Task: estimate the r2SCAN+rVV10 result for the reaction AsH3(g) → AsH2* + H* (dissociative adsorption) at the two atoms of one dimer (bare Ge and bare Ge) on Cl-terminated Ge(001)-(2×1) except at the reaction site (in-plane supercell area 2.56 nm²).
Answer: transition-state interatomic distance of the As–Ge bond made in the reaction 2.45 Å, transition-state interatomic distance of the H–Ge bond made in the reaction 1.97 Å, TS bond length of the As–H bond that is cleaved 1.72 Å and lower bound on the imaginary mode frequency at the first-order saddle point 868 cm^-1